Calculated properties

harmonic transition-state theory on RPBE//rev-vdW-DF2 gives the reaction Ru(cymene)(chd)* → Ru(cyclo[C(CH(CH2)(CH3))CHCHC(CH3)CHCH])(chd)* + H* on Ru(10-15) precovered with 5.9 O per nm² (1.69 nm² cell, chd: 1,3-cyclohexadiene, cymene: p-cymene) (remark: the layer rearranges into a higher form than its reference, and a lower one may exist; the search may have missed a lower arrangement of the layer; may be too fast, as any rise to the separated fragments isn't counted) a log10 of the reactive sticking coefficient at 300 °C, neglecting site blocking by the layer of -20.9.